| Formula | Symmetry | Case | Method | Remark | Result |
|---|---|---|---|---|---|
| In$_{2}$GaP$_{3}$ | #12 | - | hybrid DFT (HSE06) | doubtful: it includes the strain energy of another functional's geometry | ΔH$_{f}$ -0.01 eV/atom |
| ordered TiS$_{0.8}$Se$_{1.2}$ | #12 | C2/m ordering, 23% unlike pairs | SevenNet-l3i5 (machine-learned potential) | doubtful: it includes the strain energy of another functional's geometry | ΔH$_{f}$ -1.19 eV/atom |
| C$_{4}$Br$_{4}$S$_{3}$ | #2 | under 1 GPa | HSE06+D3 | doubtful: two programs disagree under rVV10 | hole effective mass (harmonic mean over directions) 2.825 m_0 |
| CsMg3CdBi3 | Pmm2 | - | SCAN0 | - | theoretical minimum direct band gap 1.523 eV |
| FeRh$_{2}$Ag | #123 | - | DFT-PBEsol | not the ground state | wavenumber of the lowest-lying optical phonon at the Brillouin zone centre (negative if imaginary) 104.7 cm^-1 |
| Ni$_{5}$Sn | #12 | - | PBEsol+DMFT | - | highest long-lived on-site d-electron moment in the paramagnetic (PM) phase 0.205 Bohr magnetons; largest equal-time local magnetic moment of any d shell 1.009 Bohr magnetons; quasiparticle mass enhancement factor m*/m$_{b}$ 1.841 |
| FeNiSe2 | Pnnm | - | DFT-PBEsol | - | atomic volume 14.7 Å³ per atom |
| dhcp Al | #194 | +2.25% isotropic strain within the (0001) plane | DFT (r2SCAN) | - | out-of-plane strain normal to (0001) -1.568 % |